Calculated properties

[rev-vdW-DF2] F2 adsorbed on bare Pt(111), coverage 0.94 per nm², reacted: split into 2 × F (on Pt), 1 F-F bond opened: shortest bond from adsorbate F to surface Pt = 1.96 Å